Simulation summary

MgCoIrAl (space group F-43m) / DFT-r2SCAN / modulus of rigidity 94.6 GPa / modulus of elasticity 234 GPa / Poisson's ratio (μ) 0.24 / density ρ 9.32 g/cm^3 / modulus of hydrostatic compression 149 GPa / universal elastic anisotropy (AU) 0.29
Tb₂TeSe₂ (space group No. 71) / r2SCAN+rVV10 / distance between the nearest terbium and selenium atoms 2.84 Å / distance between the nearest terbium and tellurium atoms 3.06 Å
VPd₁₄Sn (space group No. 123) / r2SCAN + spin-orbit coupling / magnetocrystalline anisotropy constant -0.060 MJ/m³ / E_MAE -0.090 meV per magnetic atom
Li4Ni3Sn3Nb2O16 (space group Cm) / r2SCAN+U / distance between the nearest lithium and oxygen atoms 1.78 Å / distance between the nearest niobium and oxygen atoms 1.84 Å / distance between the nearest nickel and oxygen atoms 1.98 Å / distance between the nearest tin and oxygen atoms 1.98 Å